crystal  symmetry  case  functional  result
Br2ClHRb4  P2/m, No. 10  -  SOGGA  average volume per atom 35.7 Å³ per atom
CaMgO8Y4  Amm2, No. 38  -  r2SCAN+D3(BJ)  direction-averaged optical dielectric constant 3.854; long-wavelength index of refraction (isotropic average) 1.963
F6NaRb2Tl  R-3, No. 148  -0.75% (0001) biaxial strain  optB88-vdW  calculated band gap 3.78 eV
iron diantimonide  I4/mcm, No. 140  -  BLYP  net spin moment 0.79 Bohr magnetons per atom